When Ti3Rh2Zn3 (P-62m) is calculated with r2SCAN meta-GGA, the volume-normalised absorption cross-section of a small spherical particle in water over 400–700 nm is 14 μm²/μm³ and the volume-normalised absorption cross-section of a small spherical particle in water over 700–1350 nm is 4.6 μm²/μm³. We ran r2SCAN meta-GGA on BaCd2 (Imma) and found that its volume-normalised absorption cross-section of a small spherical particle in water over 400–700 nm is 24 μm²/μm³ and its volume-normalised absorption cross-section of a small spherical particle in water over 700–1350 nm is 6.4 μm²/μm³. We ran r2SCAN meta-GGA on Sc3Zn8 (Immm) and found that its volume-normalised absorption cross-section of a small spherical particle in water over 400–700 nm is 19 μm²/μm³ and its volume-normalised absorption cross-section of a small spherical particle in water over 700–1350 nm is 5.4 μm²/μm³. When MgSi (Cmcm) is calculated with r2SCAN meta-GGA, the volume-normalised absorption cross-section of a small spherical particle in water over 400–700 nm is 8.5 μm²/μm³ and the volume-normalised absorption cross-section of a small spherical particle in water over 700–1350 nm is 11 μm²/μm³. We ran r2SCAN meta-GGA on ZrAg4 (I4/m) and found that its volume-normalised absorption cross-section of a small spherical particle in water over 400–700 nm is 18 μm²/μm³ and its volume-normalised absorption cross-section of a small spherical particle in water over 700–1350 nm is 3.9 μm²/μm³. We ran r2SCAN meta-GGA on Y3ZnGa12 (P4/mmm) and found that its volume-normalised absorption cross-section of a small spherical particle in water over 400–700 nm is 7.7 μm²/μm³ and its volume-normalised absorption cross-section of a small spherical particle in water over 700–1350 nm is 2.1 μm²/μm³. We ran r2SCAN meta-GGA on Sr2Pt4AuSn3 (P-4m2) and found that its volume-normalised absorption cross-section of a small spherical particle in water over 400–700 nm is 27 μm²/μm³ and its volume-normalised absorption cross-section of a small spherical particle in water over 700–1350 nm is 6.1 μm²/μm³. We ran r2SCAN meta-GGA on La2PtCu (Amm2) and found that its volume-normalised absorption cross-section of a small spherical particle in water over 400–700 nm is 22 μm²/μm³ and its volume-normalised absorption cross-section of a small spherical particle in water over 700–1350 nm is 6.9 μm²/μm³.